We ran rev-vdW-DF2 on Ti(CH₃)₂* → Ti(CH₃)* + CH₃* on the Si-terminated TiSi(210) surface (b < c < a) (remark: this method puts whole depositions too far uphill) and found that its energy of reaction with all species adsorbed separately is 0.78 eV.
We ran HSE06 on r2SCAN geometries on an O atom (bonded to 1 In and 2 Ga; 2.85 Å from the defect) at interstitial H (charge -1; as H on metal; nearest metals In at 1.8 Å, Ga at 2.7 Å, In at 2.8 Å, Ga at 2.9 Å and Ga at 3.1 Å) in amorphous indium gallium oxide with an atomic In:Ga ratio of 1:1 (remark: such values missed their lab check; a learned potential made the glass; usually not the lowest form at this charge) and found that its nuclear quadrupole coupling constant C_Q of ¹⁷O is 5.02 MHz.
When the gas-phase reaction Al(iPr)Cl2 → AlCl2 + iPr is calculated with a collision-limit estimate on PBE0-D3(BJ) (remark: not checked against measurements), the log10(k∞,max/s⁻¹) at 200 °C is -12.5, the log10(k∞,max/s⁻¹) at 300 °C is -7.0 and the log10(k∞,max/s⁻¹) at 400 °C is -3.1.
We ran PBE0-D3(BJ) on r2SCAN+rVV10 geometries on the reaction Si-CH3 + H2S → Si-SH + CH4 of one molecule with one Si-CH3 bond in Si₃₆N₂₂C₂₈H₅₄ model of a-SiCN:H at 39 at% H (for a single Si–C bond of 1.87 Å chosen as representative, the attacked Si having 1 H and 3 C nearest neighbours and the leaving C having 3 H and 1 Si, at 105°, 113° and 114° to the bond) (remark: the same calculation in r2SCAN+rVV10 missed its lab check on reaction energies; the glass is a bond-switching model) and found that its E(reacted glass) + E(gas-phase by-product) − E(pristine glass) − E(gas-phase reactant) is -0.87 eV.